{"compound": "rhombohedral MgZrN2", "space_group": "R-3m", "method": "derived from r²SCAN and from the RPA on formation and cohesion (on PBE's orbitals)", "random-phase approximation (RPA) correction to the energy of formation [eV/atom]": 0.10}
{"compound": "cubic Fe3Co3Ga2", "space_group": "Im-3m", "method": "DFT (PBE)", "D_calc [g/cc]": 8.42, "decomposition energy (negative if stable) [meV per atom]": 114, "cohesive energy per atom [eV/atom]": 4.47, "DOS at the Fermi level [per eV per atom]": 0.94}
{"compound": "monoclinic HfO2", "space_group": "P21/c", "method": "r2SCAN meta-GGA", "magnetic moment per atom [Bohr magnetons per atom]": 0.00}
{"compound": "LaMnCuGe2", "space_group": "I-4m2", "method": "DFT (PBE)", "volume [Å³ per atom]": 18.9}
{"compound": "LuBiSe3", "space_group": "P21/m", "method": "an optimally tuned hybrid (PBE-based, with a spin-orbit correction)", "computed E_g^dir − E_g (optimally tuned hybrid) [eV]": 0.00}
{"compound": "hexagonal V2InN", "space_group": "P63/mmc", "system": "nonmagnetic calculation", "method": "r2SCAN meta-GGA", "formation enthalpy [eV/atom]": -0.70}
{"compound": "trigonal Mg2ZnP2", "space_group": "P3m1", "method": "LAK", "D_calc [g/cc]": 3.16, "decomposition energy (negative if stable) [meV per atom]": 41}
{"compound": "orthorhombic GdLuCo2O6", "space_group": "Pmc21", "method": "r2SCAN meta-GGA", "volume [Å³ per atom]": 10.2}
{"compound": "rhombohedral Ti5InC4", "space_group": "R-3m", "method": "r2SCAN meta-GGA", "magnetic moment per atom [Bohr magnetons per atom]": 0.00}
{"compound": "LuCo3Cu2", "space_group": "P6/mmm", "method": "r2SCAN meta-GGA", "D_calc [g/cc]": 9.71, "decomposition energy (negative if stable) [meV per atom]": 66, "cohesive energy per atom [eV/atom]": 4.47, "DOS at the Fermi level [per eV per atom]": 0.73}
{"compound": "BaCa(CO3)2", "space_group": "R-3c", "method": "r2SCAN meta-GGA", "D_calc [g/cc]": 3.48, "decomposition energy (negative if stable) [meV per atom]": 17, "cohesive energy per atom [eV/atom]": 6.07, "experiment": "BaCa(CO3)2 (barytocalcite, P21/m): density = 3.66 g/cm³"}
{"compound": "rhombohedral Sc2Fe3Co", "space_group": "R-3m", "system": "transition: Curie", "method": "PBE linear response, Monte Carlo", "Curie temperature from linear-response exchange parameters [K]": 927}
{"compound": "monoclinic Li2MnSnS4", "space_group": "Pc", "method": "DFT (PBE)", "magnetic moment per atom [Bohr magnetons per atom]": 0.00}
{"compound": "CsSnSbSe3", "space_group": "R3m", "method": "r²SCAN+rVV10", "magnetic moment per atom [Bohr magnetons per atom]": 0.00}
{"compound": "hexagonal ScPdSn", "space_group": "P-62c", "method": "r2SCAN meta-GGA", "D_calc [g/cc]": 7.70, "decomposition energy (negative if stable) [meV per atom]": -37, "cohesive energy per atom [eV/atom]": 4.68, "DOS at the Fermi level [per eV per atom]": 0.32}
{"compound": "monoclinic Li47N11Te7", "space_group": "Cm", "method": "r2SCAN meta-GGA", "formation enthalpy [eV/atom]": -0.68}
{"compound": "K2ZnBr4", "space_group": "P21/m", "method": "r²SCAN+rVV10", "B_0 [GPa]": 14}
{"compound": "NiGaGe", "space_group": "F-43m", "method": "r2SCAN meta-GGA", "B_0 [GPa]": 121}
{"compound": "β-Li3N", "space_group": "P63/mmc", "method": "HSE06 hybrid DFT", "formation enthalpy [eV/atom]": -0.37, "experiment": "Li3N (P6/mmm): formation enthalpy = -164.6 kJ/mol (298 K)"}
{"compound": "hexagonal Fe3Al2Ge", "space_group": "P6/mmm", "method": "r2SCAN meta-GGA", "formation enthalpy [eV/atom]": -0.13}
{"compound": "trigonal Eu3SnI8", "space_group": "P-3m1", "method": "r²SCAN+rVV10", "D_calc [g/cc]": 5.14, "decomposition energy (negative if stable) [meV per atom]": 7, "cohesive energy per atom [eV/atom]": 3.37}
{"compound": "orthorhombic SmIrGe", "space_group": "Pnma", "method": "DFT (PBE)", "D_calc [g/cc]": 11.65, "decomposition energy (negative if stable) [meV per atom]": -21, "DOS at the Fermi level [per eV per atom]": 0.46}
{"compound": "Mg4AlSbTe4", "space_group": "P3m1", "method": "r2SCAN meta-GGA", "volume [Å³ per atom]": 32.8}
{"compound": "rhombohedral KVWCl6", "space_group": "R3", "method": "r²SCAN+U+rVV10", "computed smallest direct band-gap energy E_g,dir [eV]": 3.43}